{"formula": "4H-carborundum", "case": "defect pair of Ti on the Si site and an interstitial O atom, 4H polytype, charge -1, spin 1/2, on the quasi-cubic site of Si, about Cs symmetry, nucleus: Ti with 1 O at 1.95 Å and 4 C at 2.03 to 2.08 Å, part of the defect and with the most spin", "xc": "DD-PBE0 on HSE06 geometries", "remark": "transition-metal guests' couplings missed their lab check; this charge is never the stable one; sensitive to the k-mesh; much of the isotropic part may be the PAW potential's error; rough, as it's sensitive to the k-mesh; the orbital term is left out, and may be large", "isotropic hyperfine parameter a for ⁴⁷Ti [MHz]": 4.08}
{"formula": "amorphous In-Ga-Zn oxide (In:Ga:Zn = 1:3:6)", "case": "O atom (neighbours Ga at 1.87 Å (which has 4 O), Zn at 1.99 Å (4 O), Zn at 2.02 Å (4 O), Zn at 2.26 Å (3 O); 3.45 Å from the defect) at an O vacancy (charge 0; the missing O was bonded to 4 Zn; nearest metals Zn at 1.6 Å, Zn at 1.8 Å, Zn at 1.8 Å, Zn at 2.9 Å and Zn at 3.1 Å)", "xc": "HSE06 on r2SCAN geometries", "remark": "such values missed their lab check; a learned potential made the glass; the sign means little, as η is near 1", "¹⁷O C_Q [MHz]": 1.75, "η_Q": 0.92}
{"formula": "Al₃Ni₂", "sg": "P-3m1, trigonal", "case": "Y on the Al site, lowest of the nonequivalent sites, elemental-reference or zero-vacancy-energy bounds for the rich limits, equilibrium with other compounds disregarded", "xc": "PBEsol on r2SCAN geometries", "remark": "not checked against measurements", "solution energy of Y under Ni-rich conditions, relative to bulk Y [eV]": 0.61, "solution energy of Y under Al-rich conditions, relative to bulk Y [eV]": 1.65}
{"formula": "interstitial Sc atom in organosilicate glass (SiCOH) with one methyl per three Si atoms", "case": "E_F = (E_VBM + E_CBM)/2", "xc": "r2SCAN+rVV10 on r2SCAN geometries", "remark": "not checked against measurements; the glass is a bond-switching model; a higher charge may be more stable", "lowest-energy charge state [e]": 1}